amorphous form of InGaZnO₄, Ga atom (bonded to 4 O; 3.32 Å from the defect) at an O vacancy holding two H (charge 0; as two H on metals; the missing O was bonded to 2 In and 1 Zn; nearest metals In at 2.0 Å, In at 2.4 Å, Zn at 3.2 Å, Ga at 3.3 Å and Ga at 3.6 Å) by r2SCAN (remark: such values missed their lab check; a learned potential made the glass; the sign means little, as η is near 1) => gallium-71 quadrupolar coupling C_Q -12.3 MHz, EFG tensor asymmetry 0.97